DFT results

Q: What does r2SCAN give for MgCdO2 (space group Cm)?
A: The mean onsite force constant of the magnesium atoms is 204 N/m, the mean onsite force constant of the cadmium atoms is 154 N/m and the mean onsite force constant of the oxygen atoms is 182 N/m.

Q: What does r²SCAN+rVV10 and r²SCAN give for Hg2AsCl2 (space group C2/m)?
A: The average LO phonon energy is 15 meV.